{"formula": "COTe", "sg": "R3m, #160", "xc": "HSE06+D3", "lowest zone-center optical phonon frequency (negative if imaginary) [cm⁻¹]": 71.08}
{"formula": "C4H10N2O4", "sg": "P2_12_12_1, #19", "case": "under an applied pressure of 2 GPa", "xc": "rVV10", "lowest zone-center optical phonon frequency (negative if imaginary) [cm⁻¹]": 53.93}
{"formula": "NbIrAgAl", "sg": "P4_2/mmc, #131", "xc": "PET-OMat-S (machine-learned potential)", "lowest zone-center optical phonon frequency (negative if imaginary) [cm⁻¹]": -78.22}
{"formula": "AuGa4Sb", "sg": "R-3m, #166", "xc": "DFT-PBEsol", "lowest zone-center optical phonon frequency (negative if imaginary) [cm⁻¹]": 16.83}
{"formula": "SrZn2Au2Al2", "sg": "R-3m, #166", "xc": "PET-OMat-S (machine-learned potential)", "lowest zone-center optical phonon frequency (negative if imaginary) [cm⁻¹]": 28.21}
{"formula": "GdNiO2", "sg": "P4/mmm, #123", "xc": "DFT-PBEsol", "lowest zone-center optical phonon frequency (negative if imaginary) [cm⁻¹]": 91.74}
{"formula": "V2CrCo9", "sg": "P4/mmm, #123", "xc": "MACE-MPA-0 (machine-learned potential)", "lowest zone-center optical phonon frequency (negative if imaginary) [cm⁻¹]": 117.3}
{"formula": "KScTe2", "sg": "P63/mmc", "xc": "DFT-PBEsol", "lowest zone-center optical phonon frequency (negative if imaginary) [cm⁻¹]": 32.49}